With PBEsol, we obtain for polar orthorhombic (Pca21) Hf0.5Zr0.5O2 with Ti on 12.5% of the cation sites (stress-free, one quasi-random Hf14Zr14Ti4O64 cell, uniform polarization reversal through the tetragonal structure) (remark: the same calculation in r2SCAN+rVV10 missed its lab check; the tetragonal structure is distorted; real films switch at far lower fields) an E<sub>c</sub> (intrinsic, max. path slope, forward) of 8.7 MV/cm and a backward intrinsic coercive field (maximum-slope estimate from the switching path) of 12.5 MV/cm.
With ωB97M-V//ωB97X-D3(BJ), we obtain for the gas-phase ion-pair formation e⁻ + Ru(PhEt)(dmbd) → Ru(dmbd)⁻ + PhEt⁺ + e⁻ (PhEt: ethylbenzene, dmbd: 2,3-dimethylbutadiene) (remark: not checked against measurements) a thermochemical onset at 0 K of 11.45 eV.
Calculations on a (001) slab of Hf<sub>0.5</sub>Zr<sub>0.5</sub>O<sub>2</sub> in the polar orthorhombic Pca2_1 phase between the VO<sub>2</sub> faces of shorted SrVO<sub>3</sub>(001) electrodes (8 cation planes thick, ordered alloy, cubic perovskite SrVO3 strained to fit the film, abrupt single-domain model, polarization counted from cubic fluorite, planes counted from the interface that the polarization points away from) with r2SCAN+rVV10 (remark: not checked against measurements; the electrode is strained by up to 6.8%; an electrode reconstructed) yield a mean QTAIM charge of the cations in cation plane 1 of 2.66 e, a mean QTAIM charge of the cations in cation plane 2 of 2.67 e, a mean QTAIM charge of the cations in cation plane 3 of 2.67 e, a mean QTAIM charge of the cations in cation plane 4 of 2.67 e, a mean QTAIM charge of the cations in cation plane 5 of 2.67 e and a mean QTAIM charge of the cations in cation plane 6 of 2.67 e.
Calculations on an N atom (in C4H12N2Ti; bonded to 2 C and Ti, and to Ti of the surface) of the adsorbed product of the step O-H* + O-Ti(NMe2)3* → (O)2Ti(NMe2)2* + HNMe2 (earlier: Ti(NMe2)4 binds at O-H and loses NMe2 as HNMe2) on hydroxylated anatase TiO<sub>2</sub>(001) surface (4.7 terminal OH/nm²) (θ = 0.78 nm⁻²) with HSE06 ΔSCF on r2SCAN+rVV10 geometries (remark: not checked against measurements; the real surface's full reconstruction is left out; the product may have lower forms) yield a N 1s photoemission binding-energy shift ΔE<sub>b</sub> from the N site bonded to 2 C and Ti in an isolated TDMAT molecule of 0.91 eV.
Calculations on a neutral Be atom interacting with a neutral Pt atom in vacuum (lowest of the calculated electronic states) with scalar-relativistic r2SCAN yield an E(HOMO) at a distance of 0.15 Å of -3.83 eV, an E(HOMO) at a distance of 0.2 Å of -3.77 eV, an E(HOMO) at a distance of 0.25 Å of -3.71 eV, an E(HOMO) at a distance of 0.3 Å of -3.66 eV, an E(HOMO) at a distance of 0.35 Å of -3.79 eV and an E(HOMO) at a distance of 0.4 Å of -3.92 eV.
Calculations on a substitutional P impurity at the Cd site (P<sub>Cd</sub>) in cadmoselite (CdSe) (Δμ<sub>i</sub> = 0 for all elements, relative to the elemental phases) with HSE06 (remark: not checked against measurements) yield a formation energy for E<sub>F</sub> in the middle of the band gap of 2.88 eV, a most stable charge state with the Fermi level at midgap of 1 e, a defect formation energy ΔH<sub>D</sub>,q (q = +3, E<sub>F</sub> = E<sub>V</sub>) of 1.32 eV and a defect formation energy ΔH<sub>D</sub>,q (q = +1, E<sub>F</sub> = E<sub>V</sub>) of 2.09 eV.
With RPBE//rev-vdW-DF2, we obtain for the dissociation of adsorbed MoO(NH<sub>3</sub>)Cl into adsorbed MoO(NH<sub>2</sub>)Cl and H on Mo/N-terminated β-Mo<sub>2</sub>N(001) (remark: this method puts whole depositions too far uphill) a reaction energy for separately adsorbed reactants and products of -0.17 eV.
Calculations on an isolated N<sub>2</sub> molecule on unsupported graphene with a V<sub>10</sub> pore (two fused hexagons removed) terminated by 8 H atoms, one per edge atom (at the penetration transition state) with r2SCAN+rVV10 yield a frozen-sheet ν̃_harm of the highest guest mode of 2451 1/cm, a 2nd highest harmonic wavenumber of the guest with the sheet frozen of 167 1/cm and a harmonic wavenumber ν̃ of the 3rd highest guest mode (rigid sheet) of 115 1/cm.